Q: What does r2SCAN+rVV10 give for BiNaRb2Cl6 (P2_1/c)?
A: The mean Bader effective charge QB of Rb is 0.88 e, the mean Bader effective charge QB of Na is 0.88 e, the mean Bader effective charge QB of Bi is 1.76 e and the mean Bader effective charge QB of Cl is -0.73 e.

Task: estimate the r2SCAN meta-GGA result for Ga6YCa2 (P6/mmm).
Answer: mean Bader effective charge QB of Ca 1.40 e, mean Bader effective charge QB of Y 1.67 e and mean Bader effective charge QB of Ga -0.75 e

Task: estimate the r2SCAN+rVV10 result for NaCmTe2 (R-3m).
Answer: mean Bader effective charge QB of Na 0.86 e, average Bader charge of Cm 1.66 e and mean Bader effective charge QB of Te -1.26 e

Q: What does r2SCAN meta-GGA give for Ga3RhSc2YGe2 (Amm2)?
A: The mean Bader effective charge QB of Y is 1.60 e, the mean Bader effective charge QB of Sc is 1.53 e, the mean Bader effective charge QB of Rh is -1.39 e, the mean Bader effective charge QB of Ga is -0.06 e and the mean Bader effective charge QB of Ge is -1.53 e.

Q: What does r2SCAN meta-GGA give for CuSr2NSe (P4/mmm)?
A: The mean Bader effective charge QB of Sr is 1.46 e, the mean Bader effective charge QB of Cu is 0.23 e, the mean Bader effective charge QB of N is -1.68 e and the mean Bader effective charge QB of Se is -1.47 e.

Task: estimate the r2SCAN meta-GGA result for NpSi3 (Pm-3m).
Answer: mean Bader effective charge QB of Np 1.00 e and mean Bader effective charge QB of Si -0.33 e

Task: estimate the r2SCAN+rVV10 result for Y3Sc3RuBi2 (P-62m).
Answer: mean Bader effective charge QB of Y 1.46 e, mean Bader effective charge QB of Sc 1.22 e, mean Bader effective charge QB of Ru -3.86 e and mean Bader effective charge QB of Bi -2.08 e

Q: What does r2SCAN meta-GGA give for Rh3HfB (Pm-3m)?
A: The mean Bader effective charge QB of Hf is 1.90 e, the mean Bader effective charge QB of Rh is -0.64 e and the mean Bader effective charge QB of B is 0.04 e.

Task: estimate the r2SCAN+U result for PuRb2F7 (C2/c).
Answer: mean Bader effective charge QB of Rb 0.93 e, mean Bader effective charge QB of Pu 3.02 e and mean Bader effective charge QB of F -0.70 e

Task: estimate the r2SCAN meta-GGA result for Mn3WSc2 (C2/m).
Answer: mean Bader effective charge QB of Sc 1.46 e, mean Bader effective charge QB of W -1.29 e and mean Bader effective charge QB of Mn -0.54 e

Q: What does r2SCAN+rVV10 give for C12H8S4 (P-1)?
A: The mean Bader effective charge QB of C is -0.06 e, the mean Bader effective charge QB of H is 0.07 e and the mean Bader effective charge QB of S is 0.04 e.

Task: estimate the r2SCAN meta-GGA result for NbSr2N3 (C2/c).
Answer: mean Bader effective charge QB of Sr 1.45 e, mean Bader effective charge QB of Nb 2.34 e and mean Bader effective charge QB of N -1.75 e

Q: What does r2SCAN meta-GGA give for SnCuPt6 (P4/mmm)?
A: The mean Bader effective charge QB of Pt is -0.29 e, the mean Bader effective charge QB of Cu is 0.49 e and the mean Bader effective charge QB of Sn is 1.27 e.

Task: estimate the r2SCAN meta-GGA result for NiLaCa2 (Amm2).
Answer: mean Bader effective charge QB of La 0.78 e and mean Bader effective charge QB of Ni -1.83 e

Q: What does r2SCAN meta-GGA give for SnGaMgY (Pmmm)?
A: The mean Bader effective charge QB of Y is 1.43 e, the mean Bader effective charge QB of Mg is 1.39 e, the mean Bader effective charge QB of Ga is -1.21 e and the mean Bader effective charge QB of Sn is -1.61 e.

Q: What does r2SCAN meta-GGA give for AlInAu6Ba2 (C2/m)?
A: The mean Bader effective charge QB of Ba is 1.42 e, the mean Bader effective charge QB of Au is -0.89 e, the mean Bader effective charge QB of In is 0.55 e and the mean Bader effective charge QB of Al is 1.97 e.